Calculated properties

At the HSE06 level, SrScCmO4 in Cmc21 shows a calculated band gap of 4.96 eV. According to r2SCAN, V12ZnGa3 in Pmmm has a maximum ρλ over the transport axes of 14.4 ×10⁻¹⁶ Ω m² and a transport spin polarisation of -13 %. At the r²SCAN shifted to the HSE06 gap level, cubic MgNbOsGa in F-43m shows a direct optical absorption coefficient α at λ = 589 nm of 85 per μm and a theoretical maximum power conversion efficiency of a 0.5 μm thick solar cell from direct absorption of 14.8 %. According to r2SCAN, orthorhombic Ba$_3$Ga$_2$GeSi in Imm2 has an ε″ (interband, 3 eV) of 13 and an ε″ (interband, 5 eV) of 6.7. According to r2SCAN, tetragonal LaNiRhGaSb in P4/nmm has a bare intraband plasma frequency ħω_p of 3.47 eV, an unscreened plasma energy (minimum over polarisation directions) of 2.60 eV, a lowest plasmon excitation energy of 13.89 eV, an absorptance averaged over the solar spectrum in the opaque limit of 45 %, a luminous transmittance T$_{lum}$ for a 10 nm thin film of 32 % and a hyperbolic bandwidth of 0.00 eV. At the r2SCAN level, trigonal La$_2$Mg$_{12}$In$_7$ in P-3 shows an average atomic basin volume of lanthanum from Bader analysis of 27.2 Å³, an average atomic basin volume of magnesium from Bader analysis of 9.1 Å³ and an average atomic basin volume of indium from Bader analysis of 52.1 Å³. According to r2SCAN, orthorhombic Ti$_3$MoMn in Cmcm has a free-carrier plasma frequency of 2.03 eV, a root mean square (RMS) electron velocity on the Fermi surface of 1.52 ×10⁵ m/s, a ρ$_{0λ}$ product of 20.2 ×10⁻¹⁶ Ω m², a minimum plasma frequency of 1.70 eV, a maximum plasma frequency of 2.24 eV and a ρλ along the most favorable axis of 17.3 ×10⁻¹⁶ Ω m². According to r2SCAN, the 151Eu Mössbauer spectrum of hexagonal EuGaGe in P6$_3$/mmc has a site-averaged isomer shift δ$_{IS}$ (rel. to EuF$_3$) of -9.6 mm/s.